Calculated properties

Calculations on TiPdSi$_2$ in P2$_1$/m with DFT-PBE yield a density of states N(E) averaged over approximately E$_F$ ± 0.2 eV of 0.333 states/eV per atom.

With optB86b-vdW, we obtain for PaSO in F-43m a density of states N(E) averaged over approximately E$_F$ ± 0.2 eV of 1.467 states/eV per atom and a mean carrier speed at the Fermi energy of 1.333 10⁵ m/s.

With DFT-PBE, we obtain for the (100) surface of MoGe$_2$ (molybdenum digermanide) in Pnma (9.5 Å film) a density of states N(E) averaged over approximately E$_F$ ± 0.2 eV of 0.566 states/eV per atom.

With DFT-PBE, we obtain for the (100) surface of TiTaSi2 in Immm (7.1 Å film) (remark: doubtful) a density of states N(E) averaged over approximately E$_F$ ± 0.2 eV of 0.686 states/eV per atom.

With WC, we obtain for bcc indium(111) surface (7.7 Å film) (remark: doubtful) a density of states N(E) averaged over approximately E$_F$ ± 0.2 eV of 0.455 states/eV per atom.

Calculations on NbMo$_5$(100) surface in P2/m (8.3 Å film) with DFT-PBEsol yield a density of states N(E) averaged over approximately E$_F$ ± 0.2 eV of 0.852 states/eV per atom.

With DFT (LDA), we obtain for WMo$_3$(010) surface in Immm (8.9 Å film) a density of states N(E) averaged over approximately E$_F$ ± 0.2 eV of 0.895 states/eV per atom.

Calculations on PdCd$_3$(111) surface in Pm-3m (4.8 Å film) with DFT-PBE (remark: doubtful: the k-mesh, or the interpolation on it, may be too coarse) yield a density of states N(E) averaged over approximately E$_F$ ± 0.2 eV of 0.359 states/eV per atom.

With PW91, we obtain for the (110) surface of Li2AgPd in Fm-3m (8.4 Å film) (remark: doubtful) a density of states N(E) averaged over approximately E$_F$ ± 0.2 eV of 0.207 states/eV per atom.

Calculations on HfTiN$_2$ in P4/nmm with rev-vdW-DF2 yield a density of states N(E) averaged over approximately E$_F$ ± 0.2 eV of 0.397 states/eV per atom.

With DFT-PBE, we obtain for TaWGe$_2$Si$_2$(100) surface in C2/m (8.2 Å film) a density of states N(E) averaged over approximately E$_F$ ± 0.2 eV of 0.685 states/eV per atom.

Calculations on a (001) film of Fe4Ni (about 7 Å thick) with DFT-PBE yield a density of states N(E) averaged over approximately E$_F$ ± 0.2 eV of 1.311 states/eV per atom, a spin polarization ratio near the Fermi energy of -74.10 % and a maximum local spin moment of 2.873 Bohr magnetons.

With DFT-PBEsol, we obtain for the (110) surface of CoPt3Ni2 in P4/mmm (7.5 Å film) a density of states N(E) averaged over approximately E$_F$ ± 0.2 eV of 1.401 states/eV per atom, a spin polarization ratio near the Fermi energy of -48.56 % and a maximum local spin moment of 1.976 Bohr magnetons.

Calculations on FeB-type titanium monosilicide(100) surface (9.7 Å film) with PBE+D2 yield a density of states N(E) averaged over approximately E$_F$ ± 0.2 eV of 0.560 states/eV per atom.

Calculations on TiIrSi$_2$(010) surface in Pmc2$_1$ (4.6 Å film) with DFT-r2SCAN yield a density of states N(E) averaged over approximately E$_F$ ± 0.2 eV of 0.611 states/eV per atom.

Calculations on the (100) surface of Sn (tin) in Imma (14.4 Å film) with DFT-PBEsol (remark: doubtful: the k-mesh, or the interpolation on it, may be too coarse) yield a density of states N(E) averaged over approximately E$_F$ ± 0.2 eV of 0.628 states/eV per atom.